First-principles data

HSE06-D3//r2SCAN+rVV10 run on InMe3 adsorbed on bare monoclinic HfO2(001), molecularly adsorbed at 0.95 per nm² (remark: not checked against measurements; the surface is metastable, as it has a lower form) finished: binding energy to the surface (negative if bound) = -1.74 eV
RPBE-D3//r2SCAN+rVV10 run on WCl5 adsorbed on the clean MgO(100) surface, molecularly adsorbed at 0.71 per nm² (remark: not checked against measurements; a bond of the surface opens) finished: binding energy to the surface (negative if bound) = -2.80 eV
optB88-vdW//rev-vdW-DF2 run on Ru(dmbd)(CO)3 adsorbed on Ru(0001) precovered with 7.5 H per nm², 1.59 nm² cell, dmbd: 2,3-dimethylbutadiene (remark: the same calculation in rev-vdW-DF2 missed its lab check on clean surfaces; a ligand is bound by another atom than usual) finished: ΔE_ads (negative for stable adsorption) = -3.38 eV
optB88-vdW//rev-vdW-DF2 run on BH2I on the (321) surface of molybdenum (remark: the same calculation in rev-vdW-DF2 missed its lab check) finished: ΔE_ads (negative for stable adsorption) = -3.18 eV, formation energy w.r.t. BH3(g) + HI(g) + H2(g) = -3.88 eV
RPBE-D3//r2SCAN+rVV10 run on ZnMe2 adsorbed on β-Si3N4(0001) with 6.0 NH2 and 6.0 NH per nm², coverage 0.67 per nm², intact (remark: not checked against measurements) finished: binding energy to the surface (negative if bound) = -0.60 eV
RPA@PBEsol//r2SCAN+rVV10 run on Mo(CO)6 adsorbed on Si0.5Ge0.5(100)-(2×1), with one H on each dimer atom, coverage 0.82 per nm², intact (remark: not checked against measurements; one random arrangement of the alloy) finished: binding energy to the surface (negative if bound) = -0.37 eV
RPBE//rev-vdW-DF2 run on O2 adsorbed on Si-terminated C54-TiSi2(111) (remark: the same calculation in rev-vdW-DF2 missed its lab check; some starts fell apart, so it may be short-lived) finished: ΔE_ads (negative for stable adsorption) = -1.80 eV, ΔE_form (ref. H2O(g) and H2(g)) = 2.92 eV
rev-vdW-DF2//r2SCAN+rVV10 run on Mn2(CO)10 adsorbed on hydroxylated α-Al2O3(0001), with 15.3 bridging OH per nm², coverage 0.73 per nm², intact (remark: not checked against measurements) finished: binding energy to the surface (negative if bound) = -0.51 eV
rev-vdW-DF2//r2SCAN+rVV10 run on C2H4 adsorbed on fluorinated β-Ga2O3(010), with 2.9 terminal F and 8.7 bridging F per nm², coverage 0.73 per nm², intact (remark: not checked against measurements; the surface is metastable, as it has a lower form; a bond of the surface opens) finished: binding energy to the surface (negative if bound) = -0.66 eV
ωB97M-V//r2SCAN+rVV10 run on CF2 adsorbed on hydroxylated rutile SnO2(110), with 4.7 terminal OH and 4.7 bridging OH per nm², coverage 0.78 per nm², intact (remark: not checked against measurements; depends on the slab's thickness; at best metastable, as a reacted form is lower in r2SCAN+rVV10; a bond of the surface opens) finished: binding energy to the surface (negative if bound) = -1.47 eV
r2SCAN+rVV10//rev-vdW-DF2 run on Hacac adsorbed on Al/Co-terminated CoAl(110), Hacac: acetylacetone (enol) (remark: the same calculation in rev-vdW-DF2 missed its lab check; the slab's lower magnetic state isn't used) finished: ΔE_ads (negative for stable adsorption) = -1.89 eV, formation energy w.r.t. CH4(g) + H2O(g) + H2(g) = 4.13 eV
r2SCAN+rVV10 run on BCl3 adsorbed on bare Ir(111), coverage 0.98 per nm², intact (remark: this method missed its lab check; at best metastable, as a reacted form is lower in r2SCAN+rVV10) finished: binding energy to the surface (negative if bound) = -1.37 eV
RPBE//rev-vdW-DF2 run on TiCl3 on Al-terminated gamma-TiAl(110) (remark: the same calculation in rev-vdW-DF2 missed its lab check; may include the slab's own magnetism) finished: ΔE_ads (negative for stable adsorption) = -1.76 eV, formation energy relative to Ti(s), HCl(g) and H2(g) = -4.59 eV
r2SCAN+rVV10//rev-vdW-DF2 run on surface-bound NbF3 on silicon-terminated NbSi2(10-12) (remark: the same calculation in rev-vdW-DF2 missed its lab check; the surface itself rearranges; some starts fell apart, so it may be short-lived) finished: ΔE_ads (negative for stable adsorption) = -3.68 eV, formation energy relative to Nb(s), HF(g) and H2(g) = -4.36 eV
HSE06-D3//r2SCAN+rVV10 run on SiMe3(OMe) adsorbed on 4H-SiC(0001), with one OH on each top Si atom, molecularly adsorbed at 1.02 per nm² (remark: not checked against measurements; an idealized termination) finished: binding energy to the surface (negative if bound) = -0.55 eV
r2SCAN+rVV10 run on GaEt3 adsorbed on amorphous InGaZnO4 with 6.9 OH per nm², molecularly adsorbed at 0.86 per nm² (remark: not checked against measurements; one small patch, and a learned potential made the glass; the surface is metastable, as it has a lower form) finished: binding energy to the surface (negative if bound) = -1.56 eV